Calculated properties

When a (1 1 0)-oriented Au2AgAl surface (No. 123) (8.7 Å thick film) is calculated with hybrid DFT (HSE06) (remark: doubtful: it includes the strain energy of another functional's geometry), the surface energy is 0.90 J m-2.

We ran DD-RSH-CAM on the neutral Al vacancy (site 1 of 2) in Ga3Al4N7 (No. 12) (42-site supercell) and found that its calculated HOMO-LUMO energy gap ΔE_HL is 0.000 eV, its net spin magnetisation per cell is 3 Bohr magnetons and its max. atomic spin moment m_s is 0.471 Bohr magnetons.

When LaPdGa2Si (No. 44) is calculated with DFT (PBEsol), the ΔE_f is -0.78 eV per atom.

When the neutral S vacancy (site 2 of 2) in La6SiP2S3 (No. 12) (36-site supercell) is calculated with DFT (PBEsol) (remark: doubtful: it relaxed to a cell whose proportions differ from the given one's by over 8%), the density of states N(E) averaged over approximately E_F ± 0.4 eV is 0.438 states/eV per atom.

We ran rev-vdW-DF2 on PtPd2Ge4 (No. 166) and found that its density of states N(E) averaged over approximately E_F ± 0.4 eV is 0.358 states/eV per atom.

We ran SevenNet-l3i5 (machine-learned potential) on vanadium substituting for Ti in Ag2CuTiS4 (No. 121) (on 1 of 4 sublattice sites) and found that its substitution energy is 1.07 eV.

We ran DFT (PBEsol) on a (1 0 0)-oriented HoCu2Si2 surface (No. 139) (7.8 Å thick film) and found that its total magnetic moment per atom is 0.73 Bohr magnetons per atom.

When a (1 0 1)-oriented HfSb2 surface (No. 140) (9.0 Å thick film) is calculated with DFT (r2SCAN), the mean nearest-neighbour distance is 2.871 Å, the film thickness (nucleus to nucleus) is 8.326 Å and the smallest interatomic separation is 2.816 Å.

When neutral Ti on the Ge site in Ti3Ge (No. 223) (32-site supercell) is calculated with DFT (r2SCAN), the density of states N(E) averaged over approximately E_F ± 0.4 eV is 1.264 states/eV per atom.

When Nb2WRh3Al6 (No. 65) is calculated with WC, the density of states N(E) averaged over approximately E_F ± 0.4 eV is 0.459 states/eV per atom.

When RbK3C4O4 (Amm2) is calculated with SevenNet-0 (machine-learned potential), the ΔE_f is -0.97 eV per atom.

We ran DFT (r2SCAN) on neutral Cu on the In site in L21 TiCu2In (32-site supercell) and found that its density of states N(E) averaged over approximately E_F ± 0.4 eV is 0.438 states/eV per atom.